HSE06-D3(BJ)//r2SCAN+rVV10 gives the etch step *InF + HF(g) → *InF-F + H (on 1 As) (HF splitting its H-F bond; once the site has reacted with 1 HF) on bare In0.5Ga0.5As(110) (1.46 nm² cell) (remark: not checked against measurements; other bonds change too; the alloy is an ordered stand-in; the product isn't quite the equation's) a relative energy of the product (separated reactants = 0) of -0.52 eV.
PBE0-D3(BJ) on r2SCAN+rVV10 geometries gives the reaction Si-O + H2S → Si-SH + H-O of one molecule with one Si-O bond in Si₂N₂O with an amorphous structure (one representative site, d(Si–O) = 1.64 Å, ∠Si–O–Si = 114°, attacked Si bound to 1 O + 3 N, leaving O to 2 Si) (remark: the same calculation in r2SCAN+rVV10 missed its lab check on reaction energies; a learned potential made the glass; other bonds change too; the attacked bond doesn't fully break) a reaction energy relative to the gas-phase molecule and the pristine glass (negative = exothermic) of 2.29 eV.
RPBE//r2SCAN+rVV10 predicts that the reaction AlHMe2 → AlMe2* + H* (dissociative adsorption) on unpassivated Ru(0001) surface (A = 1.01 nm² per surface cell) (remark: not checked against measurements; other bonds change too) has a product energy referenced to the separated reactants of -2.09 eV.
optB88-vdW//rev-vdW-DF2 gives the elementary step SiIN(C(CH₃)(NCH₃))(CH₃)* → I* + SiN(C(CH₃)(NCH₃))(CH₃)* on Ni/Si-terminated NiSi(010), axis setting b < a < c (remark: not checked against measurements) an energy change of the surface reaction, each species adsorbed on its own of -0.14 eV.